crystal  space group  case  theory  remark  formation energy [eV]
Al8PAs5Sb2  No. 6  Sb_As⁰ (site 4 of 5), 48-atom supercell, elemental reference states  LAK  doubtful: it includes the strain energy of another functional's geometry  1.02